Q: What does r2SCAN meta-GGA give for Zr4CN3 (No. 221)?
A: The formation energy is -1.74 eV per atom.

Q: What does r2SCAN meta-GGA give for double perovskite Sr2LaBiO6?
A: The formation energy is -2.59 eV per atom.

Q: What does r2SCAN+rVV10 give for LaSbS3 (P21/c)?
A: The formation energy is -1.39 eV per atom.

Task: estimate the r2SCAN+rVV10 result for MoAl12 (No. 204).
Answer: formation energy -0.10 eV per atom

Q: What does r2SCAN meta-GGA give for Ti4SnO10 (No. 113)?
A: The formation energy is -3.01 eV per atom.

Task: estimate the HSE06 hybrid DFT result for Ni2O(SO4) (No. 12).
Answer: formation energy -1.45 eV per atom

Task: estimate the HSE06 hybrid DFT result for Ba3Sb2O6 (No. 2).
Answer: formation energy -2.23 eV per atom

Q: What does r2SCAN meta-GGA give for Li6Pt2Cu (No. 166)?
A: The formation energy is -0.39 eV per atom.

Task: estimate the r2SCAN+rVV10 result for K2Ca2Si2O7 (No. 194).
Answer: formation energy -2.94 eV per atom

Q: What does r2SCANh give for Al15Si8BiSe8 (C2)?
A: The formation energy is -0.34 eV per atom.

Task: estimate the r2SCAN+rVV10 result for Ba4TiAs4 (No. 218).
Answer: formation energy -1.36 eV per atom

Task: estimate the r2SCAN meta-GGA result for AlHf4N3 (No. 194).
Answer: formation energy -1.54 eV per atom